Computed values

According to GGA-PBE, ordered Hf₀.₂₅Zr₀.₇₅O₂ in I4̄2m, #121 (remark: doubtful: it includes the strain energy of another functional's geometry) has an energy relative to the P-4m2 order of 0.535 meV/atom.
At the HSE06@PBE level, a 2D sheet of SnTe shows an electron affinity of 3.12 eV.